Simulation summary

sellaite (magnesium difluoride), Al interstitial (Al<sub>i</sub>) | r²SCAN | nearest-neighbor Al-F distance (charge state +3): 1.73 Å | nearest-neighbor Al-F distance (charge state +1): 1.81 Å